Crystal, Case, Theory, Remark, "O 1s binding energy shift without final-state effects, relative to the O average in the defect-free film [eV]", Initial-state ΔBE(O 1s) vs. the same atom without the defect [eV]
non-crystalline InGaZnO₄ formed by cooling at 3 kelvin per picosecond, "O atom (bonded to 2 In and 1 Ga; 3.89 Å from the defect) at interstitial H (charge +1; as a hydroxyl; nearest metals Zn at 2.4 Å, In at 2.6 Å, In at 2.7 Å, In at 2.8 Å and In at 2.8 Å)", DFT (r2SCAN), "not checked against measurements; a learned potential made the glass; without the cell's charged background, about 0.2 eV higher per unit of positive charge; with the core hole its sign may differ", 0.20, 0.01